DFT results

RPBE//r2SCAN+rVV10 predicts that the etch step Cl2(g) → Cl (on 1 O and 1 Ti) + Cl (on 1 Ti) (Cl2 breaking its Cl-Cl bond) on pristine TiO2-terminated (001) facet of SrTiO3 in its tetragonal phase (1.21 nm^2 surface supercell) (remark: not checked against measurements) has a pre-reaction adsorption energy, negative for a bound state of -0.12 eV and a ΔE_rxn (separated reactants → product) of -0.33 eV.